First-principles data

Calculations on a 2D form of 3R-MoS2 (layer count 1) with HSE06@PBE yield a computed Eg of 2.20 eV.
With MACE-MPA-0 (machine-learned potential), we obtain for Ag2ZnSnO4 (010) (C2/m, monoclinic) (8.0 Å thick) an E_surf of 0.80 J/m^2.